DFT results

ordered SrSn₀.₀₆₂₅Ge₀.₉₃₇₅O₃ in Fm-3m, no. 225; r2SCANh; theoretical band gap with spin-orbit coupling: 2.05 eV; density: 6.36 g/cm³; energy above competing phases: 80 meV/atom
Mg₄Ga₈Sn₄AsN₁₅ in Cm, no. 8; r2SCANh; theoretical band gap with spin-orbit coupling: 1.22 eV; density: 5.63 g/cm³; energy above competing phases: 130 meV/atom